Computed values

At the RPBE//rev-vdW-DF2 level, the reaction Rh(C2H4)2(acac)* → Rh(C2H4)2* + acac* on Rh(211) precovered with 7.9 NH per nm² (1.78 nm² cell, acac: acetylacetonate) shows an E_TS − E(gas-phase reactant) of 2.51 eV. According to rev-vdW-DF2, the splitting of surface-bound N2H4 into 2 surface-bound NH2 fragments on ruthenium(0001) with a pre-existing oxygen coverage of 5.9 atoms per nm² (1.02 nm² cell) (remark: this method missed its lab check on clean surfaces' barriers; any barrier to entering the layer is left out) has an E_TS − E(gas-phase reactant) of -1.46 eV. At the RPBE//rev-vdW-DF2 level, the reaction MoO2Br2* → MoO2Br* + Br* on Mo(110) precovered with 23.2 B per nm² (1.12 nm² cell) (remark: the saddle has no imaginary mode on a rigid slab) shows an E_TS − E(gas-phase reactant) of -0.35 eV and a TS energy shift, covered minus clean surface, gas-referenced of 2.72 eV.